* Si7C3Ge4 in R3m: revTPSS electronic density of states near the Fermi level (within about 0.4 eV) 0.134 states/eV per atom
* ordered AlP0.8As0.2 in Imm2, -3% uniaxial deformation along [100]: PBEsol average electron effective mass 0.32 m_e
* AuPdMn2 in Fm-3m: r2SCAN+rVV10 (remark: not the ground state) bulk modulus B0 140 GPa
* IF3 in Cmc21: rev-vdW-DF2 average electron effective mass 2.88 m_e